* cerium monoxide(001) slab [Fm-3m], slab thickness = 12.3 Å: hybrid DFT (HSE06) near-Fermi-level density of states (DOS, window half-width ≈ 0.2 eV) 0.579 states/eV per atom
* N2Sc4Se3 [C2/m]: DFT-LDA electron effective mass 0.68 m0
* Pt4RhTa5 [P4/mmm], neutral Pt antisite on the Rh site, 40-atom supercell, referenced to the pure elements: PET-OMAD-S (machine-learned potential) E_f -0.5 eV
* Mo5Ta4W [P4/mmm]: optPBE-vdW near-Fermi-level density of states (DOS, window half-width ≈ 0.2 eV) 0.551 states/eV per atom
* L10 IrNb, Nb-site Rh, 6.25% Rh-doped: DFT (r2SCAN) a 2.855 Å, lattice constant c 3.865 Å, mean dopant–neighbour distance over the 12 closest atoms 2.748 Å, volume change per atom -0.568 %
* I6Na2SbTl [R3]: DFT (r2SCAN) a 8.051 Å, lattice constant c 22.26 Å
* CaFeSn3 [I4mm]: DFT (PBEsol) net magnetic moment μ 0.2 μB/atom
* In3Ga2P5 [I-4m2], (100) surface, 8.0 Å film: sX-LDA theoretical E_gap 1.5 eV